First-principles data

- single Sb atom on S-deficient freestanding monolayer 1T-ZrS2, one S atom removed from the top surface: rev-vdW-DF2 on r2SCAN+rVV10 geometries (remark: the same calculation in r2SCAN+rVV10 missed its lab check; may not be converged) energy of the penetration transition state referenced to the adatom on the pristine sheet 1.31 eV